{"formula": "hexagonal cadmium sulfide", "case": "Pt atom occupying a Cd lattice site", "xc": "r2SCAN+rVV10", "shortest Pt–S separation, defect charge 0 [Å]": 2.38, "platinum displacement from the lattice site in the 0 charge state [Å]": 0.33, "shortest Pt–S separation, defect charge -1 [Å]": 2.29, "platinum displacement from the lattice site in the -1 charge state [Å]": 0.87}
{"formula": "aluminum nitride", "case": "Mn atom occupying an Al lattice site, charge 0, spin 2, about C3v symmetry, nucleus: Al with 4 N at 1.89 to 1.90 Å, 3.06 Å from the atom with the most spin, mean of 3 alike", "xc": "r2SCAN on HSE06 geometries", "remark": "the isotropic part lacks core polarization", "isotropic hyperfine parameter a for ²⁷Al [MHz]": 1.88, "²⁷Al anisotropic hyperfine constant b (A∥ = a + 2b) [MHz]": 0.68}